{"compound": "SrCa₃Ni₄C₄", "space_group": "I4̄2m, No. 121", "method": "PET-OMat-S (machine-learned potential)", "formation energy [eV/atom]": 0.02}
{"compound": "Ba2TiPtO6", "space_group": "Fm-3m", "method": "PBEsol", "formation energy [eV/atom]": -2.45}
{"compound": "DyNi₄Sn", "space_group": "Cmmm, No. 65", "method": "PBEsol", "formation energy [eV/atom]": -0.40}
{"compound": "SrLa₂O₄", "space_group": "Fd3̄m, No. 227", "method": "PBEsol", "formation energy [eV/atom]": -3.21}
{"compound": "Pd3IrGeSi3", "space_group": "R3", "method": "r2SCAN", "formation energy [eV/atom]": -0.33}
{"compound": "Rh₂ZnIn", "space_group": "P4/mmm, No. 123", "method": "r2SCAN", "formation energy [eV/atom]": -0.50}
{"compound": "Zr2CdN", "space_group": "Cmcm", "method": "optB88-vdW", "formation energy [eV/atom]": -1.13}
{"compound": "Li2Pd3O4", "space_group": "Immm", "method": "MACE-MPA-0 (machine-learned potential)", "formation energy [eV/atom]": -1.01}
{"compound": "KNa₂Hg₃SbP", "space_group": "R3m, No. 160", "method": "WC", "remark": "doubtful: it includes the strain energy of another functional's geometry", "formation energy [eV/atom]": -0.08}
{"compound": "LaTiP₂", "space_group": "R3̄m, No. 166", "method": "r2SCAN", "formation energy [eV/atom]": -1.43}
{"compound": "SrZnAgSn2", "space_group": "I-4m2", "method": "PET-OMat-S (machine-learned potential)", "formation energy [eV/atom]": -0.37}
{"compound": "Na₂YKI₅Br", "space_group": "P1, No. 1", "method": "r2SCAN", "formation energy [eV/atom]": -1.78}
{"compound": "Ta₂Nb₂MoP₅", "space_group": "P6̄m2, No. 187", "method": "AM05", "formation energy [eV/atom]": -0.99}
{"compound": "Nb₂VB₄", "space_group": "Immm, No. 71", "method": "RPA@r2SCAN", "formation energy [eV/atom]": -0.76}
{"compound": "TiPtS₃Se", "space_group": "P3m1, No. 156", "method": "rVV10", "formation energy [eV/atom]": -0.60}
{"compound": "TaCu₅", "space_group": "P4/mmm, No. 123", "method": "PET-MAD-S 1.6 (machine-learned potential)", "remark": "doubtful: it relaxed to a cell whose proportions differ from the given one's by over 8%", "formation energy [eV/atom]": 0.07}
{"compound": "Ba₃OS₂", "space_group": "P3̄m1, No. 164", "method": "HSE06", "formation energy [eV/atom]": -2.32}
{"compound": "CrB4", "space_group": "Immm", "method": "PBEsol", "formation energy [eV/atom]": -0.35}
{"compound": "BeCuAgGeSe4", "space_group": "I-4", "method": "MACE-MPA-0 (machine-learned potential)", "formation energy [eV/atom]": -0.33}
{"compound": "InGaScP3", "space_group": "P63mc", "method": "r2SCAN+rVV10", "formation energy [eV/atom]": -0.61}
{"compound": "BiAlF₆", "space_group": "R3̄, No. 148", "method": "LDA", "remark": "doubtful: it includes the strain energy of another functional's geometry", "formation energy [eV/atom]": -3.18}
{"compound": "Al₄N₃As", "space_group": "Pmm2, No. 25", "method": "TPSS", "remark": "doubtful: it includes the strain energy of another functional's geometry", "formation energy [eV/atom]": -0.98}
{"compound": "Ta₃MoN₂", "space_group": "P3m1, No. 156", "method": "PBEsol", "formation energy [eV/atom]": -0.75}
{"compound": "Pb₂SiGe₃", "space_group": "P3m1, No. 156", "method": "optB88-vdW", "formation energy [eV/atom]": 0.26}